DFT results

According to DFT (r2SCAN), Pt8GaGe2 (Immm) has a mass density of 17.33 g/cc, an average distance from each atom to its closest neighbor of 2.542 angstrom, a lattice constant a of 3.967 angstrom, a cell length b of 7.216 angstrom, a unit cell dimension c of 11.88 angstrom and a mean radius of the first coordination shell around the platinum site of 2.800 angstrom. At the DFT (r2SCAN) level, intermetallic Rh7Ag (Fm-3m, #225) ((001) in-plane biaxial strain of -2.4%) shows a mass density of 12.46 g/cc, an average distance from each atom to its closest neighbor of 2.647 angstrom, a minimum first-shell coordination distance d_min of Rh of 2.647 angstrom, a longest Rh–X distance (X = first-shell neighbor) of 2.717 angstrom and a (001) out-of-plane strain of 2.700 %.